First-principles data

Compound; Symmetry; System; Functional; Calculated band gap Eg [eV]
tetragonal MnGaGe; I4/mmm, no. 139; -; rVV10+SOC; 0.0
LuSn2; -; film, in (001) orientation,, thickness ~8 Å, Sc replacing the outermost Lu atoms; HSE12s; 0.0
SnPt3S8; P2/m; sheet, 2 layers; HSE12s; 2.2
ScTe3; P21/m; -; rev-vdW-DF2; 0.0
(11-20)-oriented hexagonal Nb4SnC2S surface; P-6m2, no. 187; 6.5 Å thick; HISS; 0.0
monoclinic ordered Zr1.5Ti0.5Ni2InSb; C2, no. 5; -; HSEsol; 0.6
orthorhombic ordered LaCo2Si0.5Ge0.5N; Amm2, no. 38; -; PBEsol+DMFT; 0.0
(11-20)-oriented rhombohedral Co2NiAl4 surface; R3m, no. 160; 6.8 Å thick; DFT-PBEsol; 0.0